First-principles data

* Y-Cu-Zn compound YCu₄Zn₂ in I4/mmm, neutral Cu vacancy, relative to the pure elements, supercell of 28 atoms: r2SCAN+rVV10 formation energy 0.85 eV
* TiTaNbRu3 in P4mm, neutral Ta-on-Ru antisite (next to 4 Nb, 5 Ru and 4 Ta), 24-atom cell, from the pure elements: MACE-MPA-0 (machine-learned potential) formation energy 0.55 eV
* Ga₂Al₅As₂Sb₅ in R3m, neutral antisite Ga on the Sb sublattice (site 5 of 5), relative to the pure elements, supercell of 42 atoms: DFT-r2SCAN formation energy 1.67 eV
* CaPbTi₂O₆ (calcium lead titanium oxide) in Amm2, neutral Ti vacancy, relative to the pure elements, supercell of 30 atoms: SCAN+rVV10 (remark: doubtful: it includes the strain energy of another functional's geometry) formation energy 14.46 eV
* MgFeCr4O8 in Imm2, neutral Cr vacancy (site 2 of 2), 28-atom cell, from the pure elements: DFT-PBEsol (remark: doubtful) formation energy 2.63 eV
* Zr-V-Sn compound ZrV₆Sn₄ in C2/m, neutral N at an interstitial site, relative to the pure elements, supercell of 33 atoms: PET-MAD-S 1.6 (machine-learned potential) formation energy -2.43 eV
* Ge₄SSe₃ in Pc, neutral antisite Se on the S sublattice, relative to the pure elements, supercell of 32 atoms: vdW-DF-C09 (remark: doubtful: it includes the strain energy of another functional's geometry) formation energy 0.44 eV
* Ca₃Sc₂HfAs₆ (calcium scandium hafnium arsenide) in C2/m, neutral As vacancy (site 2 of 2), relative to the pure elements, supercell of 36 atoms: DFT-HSE06 (remark: doubtful: it includes the strain energy of another functional's geometry) formation energy 0.68 eV
* In₂Al₆P₅As₃ in P3m1, neutral antisite As on the Al sublattice (site 4 of 6), relative to the pure elements, supercell of 64 atoms: DFT (LDA) (remark: doubtful: it includes the strain energy of another functional's geometry) formation energy 2.28 eV
* Sn₂Si₄C₃Ge₃ in P1, neutral antisite Si on the Sn sublattice (next to 1 C), relative to the pure elements, supercell of 24 atoms: MS0 (remark: doubtful: it includes the strain energy of another functional's geometry) formation energy -0.87 eV
* In₄Ga₂As₃Sb₃ in Pm, neutral antisite Ga on the Sb sublattice (next to 4 In), relative to the pure elements, supercell of 24 atoms: DFT-r2SCAN (remark: doubtful: it includes the strain energy of another functional's geometry) formation energy 1.05 eV
* In₅N₂As₂Sb in Cm, neutral In vacancy (site 1 of 5), relative to the pure elements, supercell of 30 atoms: PET-MAD-S 1.6 (machine-learned potential) formation energy 2.82 eV
* CaH2O2 in P-3m1, neutral O vacancy, 45-atom cell, from the pure elements: MS0 (remark: doubtful: it includes the strain energy of another functional's geometry) formation energy 4.07 eV
* In₃PAs₂ in P3m1, neutral As vacancy (site 1 of 4), relative to the pure elements, supercell of 48 atoms: SCAN+rVV10 (remark: doubtful: it includes the strain energy of another functional's geometry) formation energy 2.59 eV
* PtNi4CuAl6 in P4mm, neutral Ni vacancy (site 1 of 4), 24-atom cell, from the pure elements: DFT-r2SCAN formation energy 1.20 eV
* Ta3Mo5 in Im-3m, neutral Mo vacancy (next to 8 Mo), 32-atom cell, Mo-rich: DFT-PBEsol formation energy 4.61 eV
* Ba-In compound Ba₉In₄ in P-1, neutral Ba vacancy (3-fold site), supercell of 26 atoms, under indium-rich conditions: r2SCAN+SOC (remark: doubtful: it includes the strain energy of another functional's geometry) formation energy 0.57 eV
* InGaAl₄As₆ (indium gallium aluminum arsenide) in P3m1, neutral antisite As on the In sublattice, relative to the pure elements, supercell of 48 atoms: mBEEF (remark: doubtful: it includes the strain energy of another functional's geometry) formation energy 1.49 eV
* BeGePAs in I2₁2₁2₁, neutral P vacancy, relative to the pure elements, supercell of 64 atoms: r2SCAN+D3(BJ)-ATM (remark: doubtful: it includes the strain energy of another functional's geometry) formation energy 2.90 eV
* Hf₂WSi₃C₆ in P3m1, neutral antisite C on the Si sublattice (site 2 of 3), relative to the pure elements, supercell of 36 atoms: DFT-r2SCAN formation energy 5.05 eV
* Pt-Ni-Zn compound Pt₆NiZn₂ in Fmmm, neutral Pt vacancy (next to 2 Ni, 8 Pt and 2 Zn), relative to the pure elements, supercell of 27 atoms: DFT-PBEsol formation energy 1.66 eV
* La-Ga compound LaGa₃ in P6₃/mmc, neutral La vacancy, supercell of 24 atoms, under gallium-rich conditions: DFT-HSE06 (remark: doubtful: it includes the strain energy of another functional's geometry) formation energy 1.63 eV
* ScZn₂Ge (scandium zinc germanide) in P4/mmm, neutral antisite Zn on the Sc sublattice, relative to the pure elements, supercell of 32 atoms: DFT-HSE06 (remark: doubtful: it includes the strain energy of another functional's geometry) formation energy 3.13 eV
* Ga₃AlP₃As in Pm, neutral P vacancy (next to 4 Ga), relative to the pure elements, supercell of 32 atoms: DFT (LDA) (remark: doubtful: it includes the strain energy of another functional's geometry) formation energy 3.46 eV